DFT results

crystal & symmetry & theory & energy of formation [eV/atom] \\
\hline
trigonal VCrGaC & No. 164 & DFT-r2SCAN & -0.33 \\
hexagonal LaGdH$_{2}$I$_{4}$ & No. 187 & r2SCAN+rVV10 & -1.44 \\
trigonal ordered RbYTe$_{1.5}$S$_{0.5}$ & No. 156 & r2SCAN+rVV10 & -1.76 \\
triclinic Ca$_{2}$AgHgF$_{8}$ & No. 2 & DFT-r2SCAN & -2.84 \\
monoclinic NaCu$_{3}$F$_{7}$ & No. 15 & r2SCAN+U & -2.09 \\
orthorhombic La$_{2}$Rh$_{4}$Sn$_{3}$ & No. 64 & DFT-r2SCAN & -0.82 \\
monoclinic Pr$_{5}$Fe$_{2}$O$_{12}$ & No. 12 & r2SCAN+U & -2.87 \\
Ti4CrIn3 & P4/mmm & DFT-r2SCAN & -0.17 \\